| Compound | Symmetry | Method | Remark | Energy of mixing ΔE_mix (reference states: InAlO₃ and InGaO₃, both in space group R3c) [meV per atom] |
|---|---|---|---|---|
| In₄Al₃GaO₁₂ | R3, no. 146 | r2SCAN | doubtful: it includes the strain energy of another functional's geometry | 3.453 |
| In₂AlGaO₆ | R3, no. 146 | PBE | doubtful: it includes the strain energy of another functional's geometry | 3.756 |